DFT results

According to PBEsol, La$_2$TeI$_2$ in R$\bar{3}$m, rhombohedral has an Allen–Dynes logarithmic average frequency of 7.3 meV, a London penetration depth λ$_L$ in the clean limit of 85 nm, a coherence length ξ of the defect-free superconductor of 3193 nm and a λ$_{ep}$⟨(ħω)²⟩ of 39 meV².